Computed values

TiPdSi (space group P-62m) by RPA@r²SCAN -> enthalpy of formation -0.8 eV per atom
(11-20)-oriented Mg2PdAl surface (space group P63/mmc), 10.9 Å film by r2SCAN meta-GGA -> N(E) within ~0.2 eV of EF 0.482 states/eV per atom
MgTi4O8 (space group I-4m2), neutral magnesium-on-titanium antisite, 26-atom cell by vdW-DF2 -> N(E) within ~0.4 eV of EF 0.300 states/eV per atom
(001)-oriented PdAu2Al6 surface (space group Immm), 19.0 Å film by MS0 -> work function Φ 4.6 eV
RaSr2NiO5 (space group Immm) by DFT (PBEsol) -> magnetization M 0.0 μ_B/atom
Rb2AuBi (space group Cmcm) by DFT (PBEsol) -> enthalpy of formation -0.4 eV per atom
(001)-oriented Ag6Al surface (space group C2/m), 12.6 Å film by r2SCAN meta-GGA -> average nearest-neighbour interatomic distance 2.773 Å, film thickness (nucleus to nucleus) 11.38 Å, minimum distance between any two atoms 2.685 Å
W3MoS3Te5 (space group P1), chlorine incorporated on the sulfur sublattice (site 3 of 3), 1 in 6 by r²SCAN+rVV10 -> energy of substitution 1.2 eV
Mg3Sc2SiO8 (space group Cm), neutral Mg-on-Sc antisite (site 1 of 2), 28-atom cell, from the pure elements by MACE-MPA-0 (machine-learned potential) -> E_form 3.2 eV
RbCu2Br3 (space group Cmcm), iodine incorporated on the bromine sublattice (4-fold site), 1 in 12 by r2SCAN meta-GGA -> energy of substitution 0.4 eV
(110)-oriented Sc2PdAg surface (space group P4/mmm), 9.4 Å film by r2SCAN meta-GGA -> computed band-gap energy 0.0 eV
(100)-oriented RbMgSb surface (space group P4/nmm), 7.3 Å film by r2SCAN meta-GGA -> surface energy γ 0.5 J/m2
Hf8Sn (space group I4/mmm), (100) surface, 9.5 Å film by HSE06 hybrid DFT (remark: doubtful: it includes the strain energy of another functional's geometry) -> surface energy γ 2.1 J/m2
(10-10)-oriented YSc2Pd4In surface (space group R-3m), 6.7 Å film by MS-PBEl -> N(E) within ~0.2 eV of EF 0.699 states/eV per atom
(101)-oriented Co4Pt5Ni4 surface (space group I4/m), 10.2 Å film by DFT (PBEsol) -> work function Φ 5.0 eV
LuCl2Br (space group C2/m) by optB88-vdW -> enthalpy of formation -2.6 eV per atom